DFT results

1. two-Si-coordinated N dangling bond with extra F near the interface of Si3N4 and the polar faces of Al0.25Ga0.75N, 3.3 Å into the amorphous Si3N4 from interface 1, the metal face, (0001), of Al0.25Ga0.75N against Si3N4: r2SCAN (remark: one site in one model; the site was built around H, so may be tight; a lower structure may be missing; a nearby site is lower; a lower state of another sort isn't counted; not checked against measurements) F binding energy (positive if bound) relative to interstitial F 4.7 Å into amorphous Si3N4, Fermi level at the VBM of Al0.25Ga0.75N 0.51 eV